Q: What does HSE give for trigonal Ba<sub>2</sub>Mg<sub>12</sub>Ge<sub>7</sub> (P-3)?
A: The calculated least direct gap is 0.66 eV and the calculated band gap with spin-orbit coupling is 0.37 eV.

Task: estimate the HSE result for UH2I2 (P-3m1).
Answer: calculated least direct gap 2.61 eV